Al_Ga + F near the interface of amorphous Al₂O₃ on amorphous InGaZnO₄, 2.2 Å into the amorphous InGaZnO4 from interface 1
functional: HSE
remark: one site in one model; includes a wider rearrangement of the stack; an unsure charge correction; not checked against measurements
F dissociation energy to interstitial F 6.3 Å into a-InGaZnO₄, E_F at mid-gap of a-InGaZnO₄: 0.15 eV